DFT results

Within a photodiode's simulation (drift-diffusion, with HSE06's gap and AMSET on r²SCAN's bands), ordered Cs0.6Na0.4Cl in Immm (remark: for evenly absorbed light, since the calculation absorbs none) is found to have a saturation current density J_sat of 47.5 A/cm². Within a photodiode's simulation (drift-diffusion, with HSE06's gap and AMSET on r²SCAN's bands), K2CdSnO4 (potassium cadmium tin oxide) in C2 (remark: for evenly absorbed light, since the calculation absorbs none) is found to have a saturation current density J_sat of 263.6 A/cm². K2CeCu2S4 (potassium cerium copper sulfide) in C2/m was studied in a photodiode's simulation (drift-diffusion, with HSE06's gap and carriers and r²SCAN's spectrum) (remark: for evenly absorbed light, since the calculation absorbs none), where its saturation current density J_sat equals 4.2 A/cm². cubic cadmium sulfide in F-43m was studied in a photodiode's simulation (drift-diffusion, with HSE06's gap and carriers and r²SCAN+rVV10's spectrum) (remark: for evenly absorbed light, since the calculation absorbs none), where its saturation current density J_sat equals 422.0 A/cm².